First-principles data

compound, space group, functional, remark, bulk modulus [GPa]
Cr4AgZnTe2Se6, R3m, PET-OMat-S (machine-learned potential), -, 62
Au9Ti, C2/m, DFT-PBEsol, -, 175
Al2In3NP4, Cm, MACE-MPA-0+D3(BJ) (machine-learned potential), -, 88
Ni8Pd6PtFe, Cmmm, DFT-PBEsol, -, 217
Co2TiP2, P-3m1, DFT-PBEsol, -, 192
Al2MoCr3V6, I4mm, SevenNet-l3i5 (machine-learned potential), -, 191
HgBe3TeS3, R3m, DFT-r2SCAN, -, 72
AlHg2CuTe4, Pmn21, DFT-PBEsol, -, 48
NiZrSi2, Cmcm, DFT-PBEsol, -, 171
NbV2W3Mo6, Cmmm, PET-OMAD-S (machine-learned potential), -, 243
GaAlP2Te4Se4, P1, DFT-r2SCAN, -, 18
ZnNi2Ta, P4/mmm, PET-OMat-S (machine-learned potential), -, 170
HgCd2O3, Cc, SevenNet-0+D3(BJ) (machine-learned potential), -, 89
Mo4Zn3MgO16, C2, PET-OMAD-S (machine-learned potential), -, 142
Pt4Cd4Si3Ge, Pm, PET-OMAD-S (machine-learned potential), doubtful: it relaxed to a cell whose proportions differ from the given one's by over 8%, 132
Fe4Co3Ni9, R-3m, DFT-r2SCAN, -, 210
Al6Zn2Ni, P-62m, MACE-MPA-0 (machine-learned potential), -, 77
VNb2HfN4, P3m1, DFT-PBEsol, -, 318
Sn5AlMn6Zr, P-6m2, DFT-PBEsol, -, 136
Nb2VMo5, I4/mmm, DFT-PBEsol, -, 244
In2ZnCu2SeS4, Cm, DFT-PBEsol, -, 73
Pb2Bi2AsPO10, P1, DFT-PBEsol, -, 38
Pd2RhY3Mg3, P-62m, SevenNet-l3i5 (machine-learned potential), -, 73
Rh2YCeP2, Pc, PET-OMat-S (machine-learned potential), -, 131